Formula; System; Theory; Remark; Result
clean (-111) face of ZrO₂ in the monoclinic phase; "surface Zr atom (bonded to 5 O, and to F of the adsorbate; 1.0 Å below the adsorbate-free surface's top heavy atom) beside reacted NF3 (split into NO (with O from the slab, with no bond to the surface) and 3 × F (on Zr)), surface coverage 0.75 nm⁻²"; r2SCAN ΔSCF on r2SCAN+rVV10 geometries; "its lab check passed, but had no case like this; other products may be lower; less sure for a transition metal in a compound"; "Zr 3d5/2 binding energy shift relative to the substrate peak 0.38 eV; initial-state contribution to the Zr 3d5/2 core-level shift relative to the substrate peak 0.24 eV; relaxation contribution to the Zr 3d5/2 chemical shift with respect to the substrate peak 0.14 eV"
dehydrated amorphous SiO₂ with strained, exposed Si sites and 1.4 free OH/nm²; "Zr atom (in Cl3Zr; bonded to 3 Cl, and to O of the surface) of reacted ZrCl4 (split into Cl3Zr (on O) and Cl (on Si)), surface coverage 0.69 nm⁻²"; r2SCAN ΔSCF on r2SCAN+rVV10 geometries; "not checked against measurements; one small patch, and a learned potential made the glass; the surface is metastable, as it has a lower form; other products may be lower; less sure for a transition metal in a compound"; "Zr 3d5/2 core-level shift with respect to Zr bound to 4 Cl atoms in gaseous ZrCl₄ -0.84 eV; initial-state contribution to the zirconium 3d5/2 chemical shift from zirconium with 4 bonded chlorine neighbours in ZrCl₄ vapour -0.30 eV; Zr 3d5/2 BE shift due to final-state effects, referenced to Zr with 4 bonded Cl neighbors in ZrCl₄ vapor -0.54 eV"